Relaxed structures from a DFT study of the etch step (*As)2(*AsH)InBr → the surface without it + InBr(g) (InBr leaving; once the site has reacted with 1 HBr) on bare InAs(110)

They can include metastable forms and reference structures, such as a clean host or a free molecule. Learned potentials proposed many of the starting structures, and made any amorphous part.

A slab (As30HIn29), relaxed in r2SCAN+rVV10 with the first 24 atoms held:
60
Lattice="12.9027 0 0 0 12.1648 0 0 0 25" pbc="T T F"
As 2.15 1.718 6.001
As 6.451 1.719 6
As 10.752 1.718 6.001
As 2.151 7.801 6
As 6.451 7.801 6
As 10.752 7.801 6
In 0 0.429 6.724
In 4.301 0.43 6.723
In 8.601 0.43 6.723
In 0 6.512 6.723
In 4.301 6.512 6.723
In 8.602 6.512 6.723
In 2.15 3.001 8.326
In 6.451 3 8.326
In 10.753 3.001 8.326
In 2.151 9.083 8.326
In 6.451 9.083 8.326
In 10.752 9.083 8.326
As 0 4.536 8.421
As 4.301 4.535 8.42
As 8.602 4.535 8.42
As 0 10.617 8.421
As 4.301 10.618 8.421
As 8.602 10.618 8.421
As 2.099 1.502 10.455
As 6.426 1.53 10.55
As 2.211 7.591 10.537
As 10.787 7.56 10.533
In 4.254 0.002 10.551
As 10.726 1.556 10.567
In 0.074 6.016 10.606
In 4.381 6.059 10.593
In 8.575 6.104 10.583
In 12.84 12.138 10.551
In 8.577 12.159 10.567
As 6.431 7.767 10.681
As 12.807 10.489 12.596
In 2.41 2.743 12.743
As 0.243 4.414 12.743
As 4.42 4.467 12.742
As 8.7 4.511 12.705
In 10.65 8.998 12.75
In 2.118 9.082 12.72
As 8.594 10.665 12.744
In 6.587 2.918 12.808
In 10.918 3.024 12.791
As 3.979 10.977 12.881
In 6.293 9.345 12.986
In 0.37 0.259 14.249
In 9.031 0.476 14.417
As 3.008 0.621 14.422
In 0.025 6.465 14.353
In 4.273 6.513 14.363
In 8.568 6.528 14.354
As 6.685 1.442 15.002
As 11.226 1.683 15.095
As 10.76 7.743 15.082
As 2.137 7.815 15.068
As 6.41 7.801 15.138
H 7.292 2.627 15.751
